A H interstitial defect in CdI2-type HfS<sub>2</sub> was studied in HSE06, where its minimum H–S interatomic distance in charge state +1 equals 1.36 angstrom and its minimum H–Hf interatomic distance in charge state -1 equals 2.03 angstrom.
A H interstitial defect in 3R-MoS<sub>2</sub> (R3m) was studied in HSE06, where its minimum H–S interatomic distance in charge state +1 equals 1.36 angstrom, its minimum H–S interatomic distance in charge state 0 equals 1.37 angstrom and its minimum H–S interatomic distance in charge state -1 equals 1.40 angstrom.